| Crystal | Symmetry | System | Functional | Remark | Defect formation energy at mid-gap [eV] | Most stable charge state with the Fermi level at midgap [e] | Formation energy (charge 0, Fermi level at VBM) [eV] |
|---|---|---|---|---|---|---|---|
| α-SnO | P4/nmm | Pb on Sn's site, with the pure elements as reservoirs | HSE06 | an unsure finite-size correction; not checked against measurements | 0.28 | 0.00 | 0.28 |